Cs2TlMnH6 (Fm-3m, #225) / revPBE / density of states within about 0.2 eV of the Fermi level 0.249 states/eV per atom / spin polarisation near the Fermi level 5.66 % / largest spin moment on one atom 2.737 μB
Co2NiAl (Fm-3m), at 6 GPa / SevenNet-l3i5 (machine-learned potential) / volume 11.0 Å³ per atom